Calculated properties

[transition-state theory on rev-vdW-DF2//r²SCAN+rVV10 (no better than guessing on published processes)] clean Cu(111) vs. amorphous Al₂O₃ with 7.2 OH/nm², initial uptake of dimethylbis(methylcyclopentadienyl)hafnium with no inhibitor, precursor partial pressure 10 Pa (remark: this method missed its lab check on sticking probabilities; first steps on ideal surfaces, not a film's selectivity; one patch of a glass that a learned potential made; the limits are for a further step that takes 1 s or no time; the slab has a lower form; this approach missed its lab check on selectivity; uptake on Cu(111) may be too high): log10 uptake-rate ratio, Cu(111) over Al₂O₃, at 150 °C (lower bound) = -9.4, log10 uptake-rate ratio, Cu(111) over Al₂O₃, at 250 °C (lower bound) = -7.3, log10 uptake-rate ratio, Cu(111) over Al₂O₃, at 350 °C (lower bound) = -5.7, upper limit of the log10 uptake-rate ratio Cu(111)/Al₂O₃ at 150 °C = -6.2, upper limit of the log10 uptake-rate ratio Cu(111)/Al₂O₃ at 250 °C = -5.2, upper limit of the log10 uptake-rate ratio Cu(111)/Al₂O₃ at 350 °C = -4.2